Calculated properties

[LDA] In4Ga2Se5S (P3m1, trigonal), at 8 GPa: mean electron effective mass = 0.09 electron masses
[r2SCAN+D3(BJ)] LiCdI3 (C2/m, monoclinic), +1.6% strain applied along the [100] axis: volume = 37 Å³ per atom
[SevenNet-0 (machine-learned potential)] Sr4PbO5 (I4, tetragonal): formation energy = -2.4 eV per atom
[AM05] In4GaSb5 (I-4, tetragonal): calculated band gap = 0.0 eV [experiment: Ga0.2In0.8Sb (alloy, F-43m): band gap 0.23 eV (polycrystal, 300 K, electrical and optical)]